LaIr2In2 in I4/mmm by PET-MAD-S 1.6 (machine-learned potential) → compression modulus 112 GPa
cubic YScIr6B in F-43m by PET-OMat-S (machine-learned potential) → compression modulus 234 GPa
triclinic CuAgAs2O4 in P1 by PBEsol (remark: doubtful: two programs disagree under PBEsol) → compression modulus 30 GPa
monoclinic RhPd4Pt4 in Cm by PET-OMat-S (machine-learned potential) → compression modulus 202 GPa
monoclinic ordered Sr0.5Ca0.5N2 in C2 by HSE06 → compression modulus 61 GPa
tetragonal CrCu8 in I4/mmm by MACE-MPA-0 (machine-learned potential) → compression modulus 127 GPa
monoclinic Y2ScAlO6 in P2_1/c by MACE-MPA-0 (machine-learned potential) → compression modulus 180 GPa
hexagonal LaIrSb in P-62m by r²SCAN → compression modulus 110 GPa